r2SCAN meta-GGA gives corundum-type Mg4Ta2O9 ((11-20) in-plane biaxial strain of -1.2%) an energy relative to the unstrained cell of 3.326 meV/atom and a mean in-plane stress, positive in tension of -3.901 GPa.

MACE-MPA-0 (machine-learned potential) predicts that trigonal ordered In0.5Ga0.5As [P3m1] ((0001) in-plane biaxial strain of +1.6%) has an energy relative to the unstrained cell of 4.680 meV/atom and a mean in-plane stress, positive in tension of 1.702 GPa.

MACE-MPA-0 (machine-learned potential) predicts that rhombohedral Ta2Nb2C3Si [R3m] (+1.5% [0001] uniaxial strain) has an energy relative to the unstrained cell of 1.798 meV/atom and a uniaxial stress, positive in tension of 3.109 GPa.

r2SCAN meta-GGA predicts that tetragonal Pt2NiCu9 [P4/mmm] ((110) in-plane biaxial strain of -3%) has an energy relative to the unstrained cell of 20.84 meV/atom and a mean in-plane stress, positive in tension of -8.857 GPa.

MACE-MPA-0 (machine-learned potential) gives monoclinic ordered Ge0.25Si0.75 [Cm] (-0.75% [100] uniaxial strain) an energy relative to the unstrained cell of 0.454 meV/atom and a uniaxial stress, positive in tension of -0.918 GPa.

GGA-PBEsol gives rhombohedral ordered Ba0.25Sr0.75F2 [R-3m] ((0001) in-plane biaxial strain of -0.5%) an energy relative to the unstrained cell of 0.452 meV/atom and a mean in-plane stress, positive in tension of -0.574 GPa.

revPBE+D3(BJ) gives argutite (GeO2) ((100) in-plane biaxial strain of +2%) an energy relative to the unstrained cell of 8.611 meV/atom and a mean in-plane stress, positive in tension of 7.328 GPa.

PBE+D4 predicts that InGa3N4 [P3m1] (-1% uniaxial strain along [0001]) has an energy relative to the unstrained cell of 1.202 meV/atom and a uniaxial stress, positive in tension of -2.988 GPa.

CHGNet 0.3.0 (machine-learned potential) gives tetragonal Cs2PbSnBr6 [P4/mmm] (+2.4% [100] uniaxial strain) an energy relative to the unstrained cell of 1.204 meV/atom and a uniaxial stress, positive in tension of 0.367 GPa.

PET-OMat-S (machine-learned potential) gives a two-dimensional crystal of YLuCl6 (ε_biax = +1.5% in plane) an energy relative to the unstrained cell of 1.907 meV/atom and a mean in-plane stress, positive in tension of 0.391 N/m.

EAM (force field) gives monoclinic NiAgCu2 [P21/m] ((010) in-plane biaxial strain of -2%) an energy relative to the unstrained cell of 5.496 meV/atom and a mean in-plane stress, positive in tension of -3.237 GPa.

PET-OMat-S (machine-learned potential) gives tetragonal Cu2ZnGeTe4 [I-42m] ((100) in-plane biaxial strain of +1%) an energy relative to the unstrained cell of 0.977 meV/atom and a mean in-plane stress, positive in tension of 0.564 GPa.

GGA-PBEsol predicts that orthorhombic BaPbO3 [Imma] (+0.5% [100] uniaxial strain) has an energy relative to the unstrained cell of 0.137 meV/atom and a uniaxial stress, positive in tension of 0.769 GPa.

MACE-MPA-0 (machine-learned potential) gives tetragonal Au2ZnSnTe4 [I-42m] (+3.38% shear deformation between [110] and [001]) an energy relative to the unstrained cell of 1.526 meV/atom and a shear stress of 0.445 GPa.

optB88-vdW gives trigonal W2N [P-31m] ((0001) in-plane biaxial strain of -2%) (remark: doubtful) an energy relative to the unstrained cell of 5.537 meV/atom.

MACE-MPA-0 (machine-learned potential) predicts that trigonal ordered Al0.5In0.5GaO3 [P-3m1] (biaxially strained by +1.5% in the (10-10) plane, cell otherwise fixed) has an energy relative to the unstrained cell of 5.618 meV/atom and a mean in-plane stress, positive in tension of 5.227 GPa.

GGA-PBEsol gives a two-dimensional crystal of HfSn2Se6 (ε_biax = -0.75% in plane) an energy relative to the unstrained cell of 1.316 meV/atom and a mean in-plane stress, positive in tension of -0.604 N/m.

PET-MAD-S 1.6 (machine-learned potential) predicts that monoclinic Hf3NbC2N2 [Cm] (-3% [001] uniaxial strain) has an energy relative to the unstrained cell of 11.79 meV/atom and a uniaxial stress, positive in tension of -10.60 GPa.

PET-OMAD-S+D3(BJ) (machine-learned potential) predicts that orthorhombic ordered Hf0.5Zr0.5O2 [Pmmn] ((001) in-plane biaxial strain of -1%) has an energy relative to the unstrained cell of 3.961 meV/atom and a mean in-plane stress, positive in tension of -6.025 GPa.

PET-MAD-S 1.6 (machine-learned potential) predicts that a two-dimensional crystal of ordered Hf0.5Zr0.5SeTe (uniaxial ε = +6% along the shortest lattice translation) has an energy relative to the unstrained cell of 24.38 meV/atom and a uniaxial stress, positive in tension of 2.842 N/m.

MACE-MPA-0 (machine-learned potential) predicts that a two-dimensional crystal of AgInI2 (uniaxial ε = -0.8% along the shortest lattice translation) has an energy relative to the unstrained cell of 0.118 meV/atom and a uniaxial stress, positive in tension of -0.092 N/m.

rigid-ion Morse (force field) gives monoclinic ordered Ge0.25Si0.75O2 [C2/m] (biaxially strained by +2.25% in the (010) plane, cell otherwise fixed) an energy relative to the unstrained cell of 14.54 meV/atom and a mean in-plane stress, positive in tension of 11.04 GPa.

PET-MAD-S 1.6 (machine-learned potential) gives kesterite Cu2ZnSnSe4 ((001) in-plane biaxial strain of -1.2%) an energy relative to the unstrained cell of 1.368 meV/atom and a mean in-plane stress, positive in tension of -0.792 GPa.

GGA-PBEsol predicts that GeSiO4 [Cmmm] (+4.5% shear strain between [010] and [100]) has an energy relative to the unstrained cell of 3.766 meV/atom and a shear stress of 3.242 GPa.